DFT results

beta-trisilicon tetranitride (P63/m, no. 176), Tc_Si center, charge 0, spin 1/2, about Cs symmetry, nucleus: N with 2 Si at 1.70 to 1.71 Å and 1 Tc at 1.90 Å, 1.9 Å from the atom with the most spin, mean of 2 alike by r2SCAN on HSE06 geometries => CQ(¹⁴N) -1.45 MHz, net spin within the atom's Voronoi cell 0.097 electrons
non-crystalline Ga-Zn oxide of metal composition Ga:Zn = 1:5, Zn atom (bonded to 3 O; 2.90 Å from the defect) at interstitial H (charge -1; as a hydroxyl; nearest metals Zn at 2.4 Å, Zn at 2.5 Å, Zn at 2.5 Å, Zn at 2.6 Å and Ga at 2.8 Å) by LAK on r2SCAN geometries (remark: such values missed their lab check; a learned potential made the glass; metals trap two of the electrons, and in HSE06 such forms are almost never as stable as charge +1; includes a lasting rearrangement of the glass) => electric quadrupole interaction constant C_Q(⁶⁷Zn) 54.8 MHz
bond-breaking attack by water, assisted by H2NCH2CH2NH2, on the Si–C bond of the low-k SiOCH model cluster Si(OSiH3)2(OH)–CH3 in the aqueous phase, 3 added explicit waters, c(etchant) = 1 mol/L, along the associative path by ωB97M-V/C-PCM//B3LYP-D4 (remark: this method missed its lab check) => activation free energy at 25 °C (largest rise from the reactants or any earlier minimum) 152.6 kJ mol⁻¹, log10 of the pseudo-first-order Eyring rate constant per bond in s⁻¹ at 25 °C and 1 mol/L etchant -13.9
non-crystalline In-Ga oxide of metal composition In:Ga = 1:5, O atom (neighbours Ga at 1.86 Å (which has 4 O), Ga at 1.86 Å (4 O), In at 2.13 Å (5 O)), quenched structure 3, no defects, broadening of 1 eV, energy axis shifted so the ZnO peak matches experiment by r2SCAN with half a core hole (remark: not checked against measurements; a learned potential made the glass) => O K-edge XANES peak height (absolute cross section, peak 1 of 2) 1.38 Mb, O K-edge absorption cross section at the 2nd of 2 peaks 0.79 Mb
Si(SiH3)3-Br + HF2⁻ (Si-Br cleavage in water, cluster model of halogen-etched Si), 1 extra explicit H2O, 1 M etchant, associative mechanism by LC-ωPBE-D3(BJ)/SMD//B3LYP-D4 (remark: this method missed its lab check; no saddle was found, so a constrained structure stands in for it; in ωB97M-V/SMD it lies below a neighboring minimum, so is no barrier from that side; with so few waters the separated reactants lie too high, so the etchant seems too reactive) => Gibbs free energy change at 25 °C from the separated reactants to transition state 1 (Si-F bond-forming step) 32.5 kJ mol⁻¹
one ruthenium atom incorporated on the titanium sublattice of TiSi at 0.4 Å below the Si/Ti-terminated (210) face, lattice constants b < c < a by BEEF-vdW on rescaled rev-vdW-DF2 geometries (remark: the same calculation in rev-vdW-DF2 missed its lab check on pure metals) => formation energy of substitutional Ru on the Ti site (referenced to the elemental solids) 0.23 eV, seg. energy (ref. like site at depth 5.1 Å, negative favors this site) -1.01 eV
transition state of the gas-phase oxidative addition Rh(C2H4)Cp + SiHCl3 → RhH(SiCl3)(C2H4)Cp, singlet reaction channel by ωB97X-D3(BJ) => breaking Si–H bond length 1.48 Å, bond order (Mayer) of the Si–H bond undergoing cleavage 0.88, distance between the Rh and Si atoms of the bond being made 3.11 Å, forming-bond Rh-Si Mayer BO 0.09, distance between the Rh and H atoms of the bond being made 2.31 Å, forming-bond Rh-H Mayer BO 0.07
AlP (F-43m) with 6.25% of the Al atoms replaced by Cd (1.5×10²¹ cm⁻³), non-SOC calculation, ordered array of neutral impurities, host at its undoped r2SCAN lattice constants by HSE06 on r2SCAN geometries (remark: this method missed its lab check) => theoretical change in the gap between the host-like VBM and CBM on doping -0.133 eV
reaction Rh(acac)(cod)* → Rh(cod)* + acac* on Rh(111) precovered with 7.6 O per nm², 1.57 nm² cell, acac: acetylacetonate, cod: 1,5-cyclooctadiene by optB88-vdW//rev-vdW-DF2 (remark: the same calculation in rev-vdW-DF2 missed its lab check on clean surfaces' barriers; the layer has a lower arrangement that the search missed; the layer rearranges into a higher form than its reference, and a lower one may exist; the search may have missed a lower arrangement of the layer; the clean surface's value is doubtful) => change in transition-state energy from the clean surface, with both energies relative to the gas 1.48 eV
Ni(tmeda)Cl2 adsorbed on Al/Ni-terminated NiAl(110) precovered with 21.9 Ni per nm², 1.64 nm² cell, tmeda: tetramethylethylenediamine by rev-vdW-DF2 (remark: the program warned about an electronic state; an adsorbed state may be short-lived) => net Bader charge of the adsorbate -0.03 e, ΔΦ_ads -1.56 eV, highest harmonic vibrational frequency of the adsorbate 3064 1/cm
In dangling bond (backed by two As and two O) with added F near the interface of Al2O3 on In-terminated InAs(001), interface 1 (cation-terminated upper (001) face of InAs under Al2O3), 1.0 Å into InAs by hybrid DFT (HSE06) (remark: one site in one model; the site was built around H, so may be tight; a lower structure may be missing; the passivant also bonds to other atoms; not checked against measurements) => F binding energy (positive if bound) relative to interstitial F 7.3 Å into InAs, Fermi level at the InAs VBM 0.28 eV, ΔEb (positive if bound) with respect to F_i 7.3 Å deep in the InAs, EF at midgap(InAs) 0.43 eV, binding energy of F (positive for bound) referenced to the F interstitial 7.3 Å deep in InAs, EF at the conduction-band minimum of InAs 0.43 eV
the reactant complex of the gas-phase protolysis YCp3 + CH3OH → Y(CH3O)Cp2 + CpH, singlet by ωB97X-D3(BJ) => H-C internuclear distance for the bond formed in going from reactants to products 2.53 Å, Mayer bond index of the H-C bond that the reaction creates 0.00